transition-state theory on r2SCAN+rVV10 predicts that the reaction La-O + H2 → La-H + H-O of one molecule with one La-O bond in amorphous LaAlO3 (at one 2.4 Å bond picked for a low transition state, with the attacked La bonded to 7 O, and the leaving O to 1 Al and 2 La at angles of 102° and 125° to the bond) (remark: not checked against measurements; a learned potential made the glass; the search is unsure in glasses with a metal; rough, as the saddle's unstable mode wasn't resolved; no tunnelling or back reaction) has a log10 of the rate constant in s⁻¹ from the pre-reaction complex at 400 °C of 12.0, a log10 per-bond rate (s⁻¹, equilibrated with 1 bar of gas, 400 °C) of 2.9, a log10 of the rate constant in s⁻¹ from the pre-reaction complex at 900 °C of 12.2 and a log10 per-bond rate (s⁻¹, equilibrated with 1 bar of gas, 900 °C) of 4.4.

transition-state theory on r2SCAN+rVV10 predicts that the reaction Si-O + HCl → Si-Cl + H-O of one molecule with one Si-O bond in densified non-crystalline SiO2 (for one representative 1.63 Å Si–O bond, attacked Si coordinated by 4 O, leaving O by 2 Si, Si–O–Si angle 124°) (remark: not checked against measurements; the glass is a bond-switching model; may be several orders of magnitude too high; the attacked bond doesn't fully break; no tunnelling or back reaction) has a log10 of the rate constant in s⁻¹ from the pre-reaction complex at 25 °C of -2.6 and a log10 per-bond rate (s⁻¹, equilibrated with 1 bar of gas, 25 °C) of -34.0.

RPBE + harmonic transition-state theory on rescaled rev-vdW-DF2 geometries and vibrations predicts that inward diffusion of N at the Ti(0001) surface (1.9 N atoms/nm², from its most stable site up to 2.15 Å deep to that 2.15 to 4.3 Å deep) (remark: the same calculation in rev-vdW-DF2 missed its lab check; magnetic, but relaxed without spin) has a base-10 logarithm of the rate constant in s⁻¹ at 200 °C of -5.2, a base-10 logarithm of the rate constant in s⁻¹ at 300 °C of -2.0 and a base-10 logarithm of the rate constant in s⁻¹ at 400 °C of 0.3.

RPBE + harmonic transition-state theory on rescaled rev-vdW-DF2 geometries and vibrations gives S out-diffusion at the Pd(111) surface (1.7 S atoms/nm², from the lowest-energy site at a depth of 2.15–4.3 Å to the lowest-energy site within 2.15 Å below the surface) (remark: not checked against measurements; the saddle leads to a state with a displaced host atom) a base-10 logarithm of the rate constant in s⁻¹ at 200 °C of 6.6, a base-10 logarithm of the rate constant in s⁻¹ at 300 °C of 7.8 and a base-10 logarithm of the rate constant in s⁻¹ at 400 °C of 8.6.

transition-state theory on r2SCAN+rVV10 gives the reaction Si-H + CH3OH → Si-OCH3 + H2 of one molecule with one Si-H bond in a-SiC:H with 42 at.% H (modeled as Si40C44H60) (at one 1.5 Å bond picked for a low transition state and for a low product, with the attacked Si bonded to 1 H and 3 C, and the leaving H to 1 Si) (remark: not checked against measurements; the glass is a bond-switching model; may be several orders of magnitude too high; no tunnelling or back reaction) a log10 of the rate constant in s⁻¹ from the pre-reaction complex at 25 °C of -12.1 and a log10 per-bond rate (s⁻¹, equilibrated with 1 bar of gas, 25 °C) of -17.9.

transition-state theory on r2SCAN+rVV10 predicts that the reaction Si-O + CH3OH → Si-OCH3 + H-O of one molecule with one Si-O bond in OSG (SiCOH) with one methyl group per three Si atoms (modeled as Si30C10O55H30) (one bond chosen as representative, 1.64 Å long, coordination 3 O + 1 C at the attacked Si and 2 Si at the leaving O, angle at that O 132°) (remark: not checked against measurements; the glass is a bond-switching model; may be several orders of magnitude too high; no tunnelling or back reaction) has a log10 of the rate constant in s⁻¹ from the pre-reaction complex at 25 °C of -14.9 and a log10 per-bond rate (s⁻¹, equilibrated with 1 bar of gas, 25 °C) of -15.4.

transition-state theory on r2SCAN+rVV10 predicts that the reaction Hf-N + H2 → Hf-H + H-N of one molecule with one Hf-N bond in a-Hf2Si2O5N2 (one bond chosen as representative, 2.46 Å long, coordination 5 O + 3 N at the attacked Hf and 1 Si + 3 Hf at the leaving N, angles to the bond at that N 94°, 94°, 127°) (remark: not checked against measurements; a learned potential made the glass; the search is unsure in glasses with a metal; rough, as the saddle's unstable mode wasn't resolved; a higher saddle may lie on the way; no tunnelling or back reaction) has a log10 of the rate constant in s⁻¹ from the pre-reaction complex at 400 °C of 4.2, a log10 per-bond rate (s⁻¹, equilibrated with 1 bar of gas, 400 °C) of -10.3, a log10 of the rate constant in s⁻¹ from the pre-reaction complex at 900 °C of 7.3 and a log10 per-bond rate (s⁻¹, equilibrated with 1 bar of gas, 900 °C) of -3.5.

transition-state theory on r2SCAN+rVV10 predicts that the reaction Ti-O + NH3 → Ti-NH2 + H-O of one molecule with one Ti-O bond in amorphous TiSi2O6 (at one 1.82 Å bond picked for a low transition state, with the attacked Ti bonded to 6 O, and the leaving O to 1 Si and 1 Ti at an angle of 140° to the bond) (remark: not checked against measurements; a learned potential made the glass; other bonds change too; may be several orders of magnitude too high; the search is unsure in glasses with a metal; includes the molecule's move from another atom, where it may react more easily; the attacked bond doesn't fully break; no tunnelling or back reaction) has a log10 of the rate constant in s⁻¹ from the pre-reaction complex at 25 °C of -5.2.

rev-vdW-DF2 + harmonic transition-state theory gives F in-diffusion at Co/Si-terminated CoSi2(110) (F coverage 4.9 nm⁻² (4 per cell), least strongly bound atom, lowest-energy adsorption site → lowest-energy subsurface site (depth ≤ 2.15 Å), others stay on the surface) (remark: not checked against measurements) a base-10 logarithm of the rate constant in s⁻¹ at 200 °C of -30.2, a base-10 logarithm of the rate constant in s⁻¹ at 300 °C of -22.8 and a base-10 logarithm of the rate constant in s⁻¹ at 400 °C of -17.5.

RPBE + harmonic transition-state theory on rescaled rev-vdW-DF2 geometries and vibrations predicts that N in-diffusion at Si/Ti-terminated Ti5Si3(0001) (most weakly bound atom of a 4.2 atoms/nm² N adlayer (2 per cell), the rest remaining adsorbed, from its most stable subsurface site within 2.15 Å of the surface to its most stable site at a depth of 2.15–4.3 Å) (remark: not checked against measurements) has a base-10 logarithm of the rate constant in s⁻¹ at 200 °C of -13.4, a base-10 logarithm of the rate constant in s⁻¹ at 300 °C of -8.8 and a base-10 logarithm of the rate constant in s⁻¹ at 400 °C of -5.5.

rev-vdW-DF2 + harmonic transition-state theory gives Cl out-diffusion at the Al-terminated θ-CuAl2(001) surface (1.4 Cl atoms/nm², from the lowest-energy site at a depth of 2.15–5 Å to the lowest-energy site within 2.15 Å below the surface) (remark: not checked against measurements; metastable, as a structure with a displaced host atom lies lower) a base-10 logarithm of the rate constant in s⁻¹ at 200 °C of 5.9, a base-10 logarithm of the rate constant in s⁻¹ at 300 °C of 7.1 and a base-10 logarithm of the rate constant in s⁻¹ at 400 °C of 7.9.

RPBE + harmonic transition-state theory on rescaled rev-vdW-DF2 geometries and vibrations predicts that migration of the F atom from a deeper site toward the Al-terminated (100) surface of NiAl (F_sub → F_ads between lowest-energy sites, starting depth ≤ 2.15 Å, weakest-bound of 3 adatoms per cell (4.5 nm⁻²), the rest coadsorbed) (remark: not checked against measurements; metastable, as a structure with another adatom moved lies lower; a lower minimum on the inner side makes the barrier from there higher; the saddle leads to a state with another adatom moved) has a base-10 logarithm of the rate constant in s⁻¹ at 200 °C of 4.6, a base-10 logarithm of the rate constant in s⁻¹ at 300 °C of 6.1 and a base-10 logarithm of the rate constant in s⁻¹ at 400 °C of 7.1.